Crystal  Space group  Case  Method  Remark  Result
amorphous ternary oxide containing indium and gallium in a mole ratio of 1 to 2  -  O atom (bonded to 3 In and 1 Ga; 3.44 Å from the defect) at interstitial H (charge -1; as H on metal; nearest metals Ga at 1.8 Å, In at 1.9 Å, In at 2.7 Å, Ga at 2.9 Å and Ga at 3.4 Å)  LAK on r2SCAN geometries  such values missed their lab check; a learned potential made the glass; usually not the lowest form at this charge  ¹⁷O quadrupole coupling constant (C_Q) 1.55 MHz
h-boron nitride  #194  interstitial H atom adjacent to Mg substituting for B, at the measured lattice, charge 0, Cs symmetry, local vibrational mode: the only one, mainly a stretch of N-H  DFT (r2SCAN)  -  wave number within the harmonic approximation 3354 1/cm; harmonic LVM frequency ω after D-for-H substitution at the defect 2454 1/cm; harmonic frequency ω with nitrogen-15 substituted for one nitrogen-14 atom at a distance of 1.02 Å from the defect's hydrogen 3347 1/cm